First-principles data

| formula | space group | system | theory | remark | result | experimental value |
|---|---|---|---|---|---|---|
| α-quartz germanium oxide | - | -2% uniaxial strain along [0001] | DFT-PBEsol | - | energy relative to the unstrained cell 1.596 meV/atom; uniaxial stress, positive in tension -1.823 GPa | - |
| tetragonal YbFCl | P4/nmm | at 6 GPa | DFT-HSE06 | doubtful: two programs disagree under PBEsol | lattice constant a 3.709 Å; lattice constant c 6.502 Å; density 8.446 g/cm³; mean distance to the nearest neighbour 2.442 Å; shortest distance from F to its first shell of neighbours 2.250 Å; longest distance from F to its first shell of neighbours 2.250 Å | YbFCl (PbFCl type (matlockite), P4/nmm) at ambient pressure: a = 3.94, c = 6.825 Å |
| rhombohedral SnGe₆Se₃Te₄ | R3m | +1.5% biaxial strain in the (0001) plane, other dimensions held | r2SCAN+rVV10 | doubtful: the result may have an error that comes from the set-up or the analysis | electron effective mass 0.28 electron masses | - |
| cubic trilithium arsenate | P4̄3n | +3% biaxial strain in the (001) plane, other dimensions held | DFT-r2SCAN | - | hole mass (harmonic mean over directions) 1.909 m_e; median energy of the optical transitions 10.66 eV; energy relative to the unstrained cell 8.704 meV/atom; mean in-plane stress, positive in tension 4.666 GPa | - |
| trigonal Pt₃VSe₆Te₂ | P3m1 | -2% uniaxial strain along [11-20] | r2SCAN+D3(BJ) | - | spin polarisation near the Fermi level 44.44 %; largest spin moment on one atom 1.824 μB; energy relative to the unstrained cell -1.418 meV/atom; uniaxial stress, positive in tension -1.467 GPa | - |
| tetragonal Ni₂Ca₂O₅ | P4/mmm | +1.2% biaxial strain in the (110) plane | SG4 | - | calculated band gap 0.00 eV | - |
| orthorhombic Al₆W₂Ta₃ | Cmmm | - | DFT-r2SCAN | - | density of states within about 0.4 eV of the Fermi level 0.451 states/eV per atom | - |
| rhombohedral Ga₃AuZr₂ | R3̄m | - | SOGGA11 | - | reflectance at 589 nm 47.65 %; refractive index at 589 nm 3.611; extinction coefficient at 589 nm 2.516; refractive index at 193 nm 1.190; extinction coefficient at 193 nm 2.449 | - |
| trigonal Rh₂CaBa₃O₈ | P3̄m1 | - | DFT-r2SCAN | - | lattice constant a 5.826 Å; lattice constant c 7.852 Å; density 5.654 g/cm³; mean distance to the nearest neighbour 2.091 Å | - |
| hexagonal Co₃Nb₂Si | P6₃/mmc | - | DFT-r2SCAN | - | volume 12.6 Å³ per atom | - |
| Ta3V7FeAl | P3m1 | - | DFT-r2SCAN | - | formation energy -0.10 eV per atom | - |
| trigonal Al₃Co₄Ni₂ | P3̄m1 | - | DFT-r2SCAN | - | density 6.926 g/cm³; mean distance to the nearest neighbour 2.377 Å; lattice constant a 4.054 Å; lattice constant c 7.312 Å; mean distance from the Ni site to its 14 nearest neighbours 2.628 Å | - |